First-principles data

According to r²SCAN with semicore states, an O atom (bonded to 2 In and 2 Zn at 2.00 to 2.26 Å) in low-density amorphous InGaZnO4 (5.24 g/cm³) (defect-free quenched configuration #2) (remark: such values missed their lab check; a learned potential made the glass) has a quadrupole coupling C_Q of ¹⁷O of -3.46 MHz.